First-principles data

Formula  Space group  Case  Method  Remark  Result  lab value
Au2CdGeS4  Pmn2_1  -  HSE06  -  computed minimum direct band gap 2.318 eV  -
Ge6Se3SnTe4  R3m  +1.5% biaxial strain in the (0001) plane  r2SCAN+rVV10  -  computed minimum direct band gap 0.432 eV  -
Rb2ZnSnTe4  I-42m  -1.5% uniaxial strain along [001]  HSE06  -  computed minimum direct band gap 1.930 eV; hole effective mass m_h* harmonically averaged over directions 0.677 m₀; strain energy per atom 1.267 meV/atom; longitudinal stress in uniaxial tension (+) or compression (−) -0.714 GPa  -
GeSc4Se7  P-3m1  -  TASK  -  computed minimum direct band gap 2.039 eV  -
TiSnS2Se2  P-3m1  -  HSE06+D3  -  computed minimum direct band gap 0.980 eV  -
Cd4SeTe4Zn  R3m  -  AM05  -  computed minimum direct band gap 0.515 eV  -
LiNbO3-type MgO3Ti  -  -1% biaxial strain in the (0001) plane  HSE06  -  computed minimum direct band gap 5.410 eV; hole effective mass m_h* harmonically averaged over directions 1.904 m₀; strain energy per atom 2.612 meV/atom; average in-plane stress (tensile positive) -4.182 GPa  unstrained MgO3Ti (R-3): band gap 3.7 eV (298 K)
anosovite-type N5Ta3  -  +1.5% uniaxial strain along [100]  LDA  -  computed minimum direct band gap 1.308 eV  -
TiSOCl6  P-1  -1% biaxial strain in the (001) plane  HSE06+D3(BJ)  -  computed minimum direct band gap 3.726 eV  -
Bi6O12W  R-3  -  LAK  -  computed minimum direct band gap 3.097 eV  -
Hf4Se3Te5  -  freestanding sheet, +1.5% biaxial strain in its plane  rev-vdW-DF2  doubtful: the gap is so narrow that the bands may be crossed or inverted  computed minimum direct band gap 0.148 eV  -
KTe  Pbam  -  B3LYP  -  computed minimum direct band gap 2.003 eV  -
AuCl3  P2_1/c  -  revPBE0  -  computed minimum direct band gap 3.280 eV; median photon energy of the optical transitions 7.800 eV  -
MgPb3S6Sn2  P3m1  -1.5% biaxial strain in the (0001) plane  HSE06  doubtful: the gap is so narrow that the bands may be crossed or inverted  computed minimum direct band gap 0.515 eV  -
Br6K2LiSc  I4/m  +0.75% biaxial strain in the (001) plane  r2SCAN0  -  computed minimum direct band gap 5.581 eV  -
Br5K3Na2  I4/mmm  -  GW (G0W0 from r2SCAN)  -  computed minimum direct band gap 6.599 eV  -